{"compound": "Eu₂Pt₆Si", "space_group": "C2/m", "method": "PET-OMat-S (machine-learned potential)", "lowest q = 0 optical phonon frequency ν_opt (minus sign if imaginary) [cm^-1]": 55.57}